Computed values

| compound | space group | system | functional | remark | log₁₀[Φ/(atoms m⁻¹ s⁻¹)] at 100 °C | log₁₀[Φ/(atoms m⁻¹ s⁻¹)] at 400 °C | log₁₀[Φ/(atoms m⁻¹ s⁻¹)] at 800 °C |
|---|---|---|---|---|---|---|---|
| ZrN | Fm-3m | S migration by the interstitial mechanism, at rest S takes a site of N and pushes that atom out, under 1 bar each of H2S and H2, as if the solution stayed dilute and no compound formed | PBEsol + harmonic transition-state theory on rescaled r2SCAN geometries and vibrations | not checked against measurements; the lowest interstitial has a host atom off its site, which may take a high barrier to reach; in the undisturbed crystal it would dissolve less, bind to vacancies much more strongly and perhaps move faster; the small cell strains the interstitial, raising its energy; the small cell strains the saddle, raising its energy; a lower path may have been missed | -100.0 | -46.7 | -21.8 |
| tungsten silicide | I4/mmm, #139 | Cl_i migration, along the fastest axis, which lies in the (001) plane, Cl2 pressure of 1 bar, dilute-solution approximation, ignoring compound phases | PBEsol + harmonic transition-state theory on rescaled r2SCAN geometries and vibrations | not checked against measurements | -116.0 | -56.4 | -28.8 |
| TiAl | P4/mmm | Br migration by the interstitial mechanism, in the fastest direction, along [001], under 1 bar of Br2, as if the solution stayed dilute and no compound formed | r2SCAN+rVV10 + harmonic transition-state theory on rescaled r2SCAN geometries and vibrations | not checked against measurements; run without spin, though r2SCAN would give the crystal moments | -56.7 | -23.5 | -8.0 |
| Ni2Al3 | P-3m1, #164 | S_i migration, stable site: S in place of Ni, Ni pushed out, fastest path inside the (001) plane, 1 bar partial pressure of S2, dilute, no compound forming | r2SCAN + harmonic transition-state theory | not checked against measurements; the lowest interstitial has a host atom off its site, which may take a high barrier to reach; in the undisturbed crystal it would dissolve less, bind to vacancies more strongly and perhaps move faster; one saddle of the network is mostly a move of host atoms, with an assumed prefactor; reaching this path from the most stable site may cost more | -3.3 | 6.1 | 10.4 |